DFT results

MoAl4 (space group Cm), Fe substituting for Al (site 2 of 7), 1 in 24 by HSE06 (remark: doubtful: it includes the strain energy of another functional's geometry) → substitution energy 1.3 eV
As₃Ga₇InP₅ (space group Pm, #6), Si_{Ga} center (site 2 of 7), 1/28 substitution by r²SCAN+D3(BJ) (remark: doubtful) → substitution energy 1.6 eV
Mo₂ReS₅Te (space group Cm, #8), Bi_{Te} center, 1/4 substitution by rev-vdW-DF2 (remark: doubtful: it includes the strain energy of another functional's geometry) → substitution energy 0.0 eV
alpha-Cr₂Ti, Hf_{Ti} center, 1/8 substitution by SOGGA → substitution energy 0.1 eV
BNi₃ (space group P1, #1), Co_{Ni} center (next to 3 B and 10 Ni), 1/24 substitution by r²SCAN (remark: doubtful: the cells may differ in a second way, such as a distortion that only some of them made, so their differences needn't come from the stated change) → substitution energy 0.3 eV
α-O₈V₂Zn₃, Br_{O} center (4-fold site), 1/16 substitution by LDA (remark: doubtful: it includes the strain energy of another functional's geometry) → substitution energy 3.8 eV
AsIn₄P₂Sb (space group Cm, #8), Ge_{P} center (site 3 of 4), 1/8 substitution by LDA (remark: doubtful: it includes the strain energy of another functional's geometry) → substitution energy 1.0 eV
PdF4 (space group I41md), Au substituting for Pd, 1 in 8 by WC (remark: doubtful: it includes the strain energy of another functional's geometry) → substitution energy 1.8 eV
C₄Hf₂SiZr (space group P3m1, #156), Al_{Si} center, 1/4 substitution by optB86b-vdW (remark: doubtful: it includes the strain energy of another functional's geometry) → substitution energy 0.2 eV
LiAlP2S6, Se substituting for P in a sheet, 1 in 8 by MS0 (remark: doubtful: it includes the strain energy of another functional's geometry) → substitution energy 3.4 eV
CaPb₄S₅ (space group I4/m, #87), Ga_{Pb} center, 1/12 substitution by GGA-PBEsol → substitution energy 0.9 eV
AuS₂Ta₁₄ (space group R3̄, #148), N_{S} center, 1/4 substitution by HSE06 → substitution energy 1.0 eV
Cu₃NbS₂Te₂ (space group Cmm2, #35), Cl_{Te} center, 1/8 substitution by GGA-PBEsol → substitution energy 0.4 eV
C₄Ti₃W (space group I4/mmm, #139), vanadium substitutional on tungsten, 1/4 substitution by TM (remark: doubtful: it includes the strain energy of another functional's geometry) → substitution energy -0.5 eV
AgBiCl₆Rb₂ (space group I4/m, #87), S_{Cl} center (4-fold site), 1/18 substitution by MACE-MPA-0+D3(BJ) (machine-learned potential) → substitution energy 2.1 eV
LaMg₂ (space group P6₃/mmc, #194), Al_{Mg} center (site 1 of 2), 1/24 substitution by HSE06 → substitution energy -0.4 eV